Calculated properties

[harmonic transition-state theory on r²SCAN+rVV10//rev-vdW-DF2] the reaction Rh(CH2CHCH2)(CO)2* → Rh(CO)2* + CH2CHCH2* on Rh(211) precovered with 7.5 O per nm², 1.07 nm² cell (remark: the same calculation in rev-vdW-DF2 missed its lab check on clean surfaces' barriers; the layer rearranges into a higher form than its reference, and a lower one may exist; the slab's lower magnetic state isn't used; may be too fast, as any rise to the separated fragments isn't counted): lg(k_fwd/s⁻¹) at 200 °C = 9.1, lg(k_fwd/s⁻¹) at 300 °C = 9.9, lg(k_fwd/s⁻¹) at 400 °C = 10.4, common logarithm of the reaction probability per surface collision from the gas phase at 300 °C, layer blocking not included = 0.0
[harmonic transition-state theory on rev-vdW-DF2] reaction Ru(dmpd)2* + H* → Ru(dmpd)* + Hdmpd* on Ru(0001) precovered with 5.0 H per nm², 1.59 nm² cell, Hdmpd: 2,4-dimethyl-1,3-pentadiene, dmpd: 2,4-dimethylpentadienyl (remark: this method missed its lab check on clean surfaces' barriers; the search may have missed a lower arrangement of the layer; only an estimate, as no saddle converged; may be too fast, as any rise to the separated fragments isn't counted): log10 k_fwd (s⁻¹ per site, unit coverages) at 200 °C = 5.7
[harmonic transition-state theory on optB88-vdW//rev-vdW-DF2] the reaction CH3CH2I* → CH3CHI* + H* on Ir(111) precovered with 2.5 Me-amd per nm², 1.61 nm² cell, Me-amd: N,N'-dimethylacetamidinate (remark: the same calculation in rev-vdW-DF2 missed its lab check on clean surfaces' barriers): lg(k_fwd/s⁻¹) at 200 °C = 1.2, lg(k_fwd/s⁻¹) at 300 °C = 3.0, lg(k_fwd/s⁻¹) at 400 °C = 4.4, log10 of the reverse rate coefficient in s⁻¹ per surface site at 300 °C, for unit coverages of the reacting species = 1.3